Computed values

Calculations on Sn₆InLa in P4/mmm, no. 123 with r2SCAN yield a width of hyperbolic range of 0.00 eV and a mean interband ε2 from 800 to 2500 nm of 82.